{"compound": "gallium nitride", "system": "sulfur dopant on a nitrogen site adjacent to a tin dopant on a gallium site, net spin 0 μB at charge +2 and 1 μB at charge +1, in a metastable form at charge +2", "method": "r2SCAN", "remark": "the pair isn't bound at some charges", "ΔQ (+2/+1) [amu^½ Å]": 3.07, "maximum atomic displacement between charge states +2 and +1 [Å]": 0.24}
{"compound": "sapphire (alumina)", "system": "arsenic dopant on an aluminum site, net spin 0 μB at charge -2 and 1 μB at charge -3", "method": "HISS", "remark": "one charge is never the lowest (negative U)", "ΔQ (-2/-3) [amu^½ Å]": 3.32, "maximum atomic displacement between charge states -2 and -3 [Å]": 0.28}
{"compound": "4H-silicon carbide", "space_group": "P6_3mc", "system": "nitrogen dopant on a carbon site adjacent to a carbon-site vacancy, on the hexagonal site of C and the quasi-cubic site of C, net spin 0 μB at charge +3 and 1 μB at charge +2, in a metastable form at charge +2", "method": "HISS", "remark": "the pair isn't bound at some charges", "ΔQ (+3/+2) [amu^½ Å]": 1.78, "maximum atomic displacement between charge states +3 and +2 [Å]": 0.23}
{"compound": "tetragonal strontium titanate", "space_group": "I4/mcm", "system": "palladium dopant on a titanium site, net spin 1 μB at charge -1 and 2 μB at charge -2", "method": "r2SCAN", "remark": "depends on the cell's size; may include a distortion of the host itself", "ΔQ (-1/-2) [amu^½ Å]": 2.58, "maximum atomic displacement between charge states -1 and -2 [Å]": 0.17}
{"compound": "monoclinic hafnium oxide", "system": "titanium dopant on a hafnium site adjacent to an oxygen-site vacancy, on the O site with 3 Hf neighbours at a mean 2.08 Å, net spin 1 μB at charge +1 and 2 μB at charge 0", "method": "HSE06", "ΔQ (+1/0) [amu^½ Å]": 2.79, "maximum atomic displacement between charge states +1 and 0 [Å]": 0.19}
{"compound": "zinc-blende Si0.5Ge0.5", "space_group": "F-43m", "system": "silicon-site vacancy adjacent to the hydrogen interstitial, an ordered alloy, net spin 2 μB at charge -1 and 1 μB at charge -2", "method": "HSE06", "remark": "the spin is unsure", "ΔQ (-1/-2) [amu^½ Å]": 2.62, "maximum atomic displacement between charge states -1 and -2 [Å]": 0.14}
{"compound": "wurtzite AlN", "space_group": "P63mc", "system": "C on N's site next to a vacancy of Al, net spin 0 μB at charge -2 and 1 μB at charge -3, in a metastable form at charge -2", "method": "HSE06", "remark": "the pair isn't bound at some charges", "ΔQ (-2/-3) [amu^½ Å]": 1.33, "maximum atomic displacement between charge states -2 and -3 [Å]": 0.15}
{"compound": "quartz (silica)", "space_group": "P3_221", "system": "zirconium dopant on a silicon site adjacent to the hydrogen interstitial, net spin 0 μB at charge +1 and 1 μB at charge 0", "method": "HISS", "remark": "one charge is never the lowest (negative U)", "ΔQ (+1/0) [amu^½ Å]": 4.07, "maximum atomic displacement between charge states +1 and 0 [Å]": 0.41}
{"compound": "hexagonal lanthanum oxide", "system": "carbon dopant on a lanthanum site, net spin 2 μB at charge -3 and 1 μB at charge -4", "method": "r2SCAN", "remark": "the same atoms are lower as another defect", "ΔQ (-3/-4) [amu^½ Å]": 3.13, "maximum atomic displacement between charge states -3 and -4 [Å]": 0.19}
{"compound": "β-silicon nitride", "system": "oxygen interstitial adjacent to the oxygen interstitial, net spin 0 μB at charge -2 and 1 μB at charge -3, in a metastable form at charge -2", "method": "r2SCAN", "remark": "one charge is never the lowest (negative U); the pair isn't bound at some charges", "ΔQ (-2/-3) [amu^½ Å]": 3.88, "maximum atomic displacement between charge states -2 and -3 [Å]": 0.50}
{"compound": "β-gallium oxide", "system": "iron dopant on a gallium site adjacent to the hydrogen interstitial, on the Ga site with 6 O neighbours at a mean 2.00 Å, net spin 4 μB at charge +2 and 5 μB at charge +1", "method": "HSE06", "remark": "the pair isn't bound at some charges", "ΔQ (+2/+1) [amu^½ Å]": 1.95, "maximum atomic displacement between charge states +2 and +1 [Å]": 0.16}
{"compound": "rhombohedral lanthanum aluminate", "system": "iron dopant on an aluminum site, net spin 4 μB at charge +1 and 5 μB at charge 0", "method": "HISS", "ΔQ (+1/0) [amu^½ Å]": 2.08, "maximum atomic displacement between charge states +1 and 0 [Å]": 0.13}
{"compound": "anatase titanium dioxide", "system": "nitrogen dopant on an oxygen site, net spin 0 μB at charge +7 and 1 μB at charge +6", "method": "HISS", "remark": "it has rearranged away from the named sites; the same atoms are lower as another defect; one charge is never the lowest (negative U); an unsure charge correction", "ΔQ (+7/+6) [amu^½ Å]": 4.46, "maximum atomic displacement between charge states +7 and +6 [Å]": 0.55}
{"compound": "rutile SnO2", "space_group": "P42/mnm", "system": "Hg on Sn's site, net spin 1 μB at charge +1 and 2 μB at charge 0", "method": "r2SCAN", "remark": "one charge would lose its carrier to a band", "ΔQ (+1/0) [amu^½ Å]": 1.41, "maximum atomic displacement between charge states +1 and 0 [Å]": 0.10}
{"compound": "germanium", "system": "bismuth on a lattice site adjacent to phosphorus on a lattice site, net spin 0 μB at charge +2 and 1 μB at charge +1", "method": "HSE06", "remark": "one charge is never the lowest (negative U); the pair isn't bound at some charges", "ΔQ (+2/+1) [amu^½ Å]": 2.96, "maximum atomic displacement between charge states +2 and +1 [Å]": 0.25}